DFT results

## alpha-Al2O3, C-Mg pair (CO–MgAl), charge -1, spin 1, about C1 symmetry, nucleus: Al with 5 O at 1.85 to 2.00 Å and 1 C at 1.93 Å, 1.93 Å from the atom with the most spin
HSE results
quadrupole coupling eQVzz/h of ²⁷Al: -10.1 MHz
field-gradient asymmetry η: 0.21
net spin on the atom (in its Voronoi cell): 0.051 electrons
net s spin on the atom (in its PAW sphere): 0.006 electrons
net p spin on the atom (in its PAW sphere): 0.015 electrons
net d spin on the atom (in its PAW sphere): 0.013 electrons

## aluminum nitride (AlN), Ca-H pair (Ca(Al)–H(i)), charge -1, spin 1/2, about Cs symmetry, nucleus: Al with 4 N at 1.88 to 1.90 Å, 4.02 Å from the atom with the most spin
DD-PBE0 on HSE06 geometries results
remark: this charge is never the stable one
quadrupole coupling eQVzz/h of ²⁷Al: 2.01 MHz
net spin on the atom (in its Voronoi cell): 0.009 electrons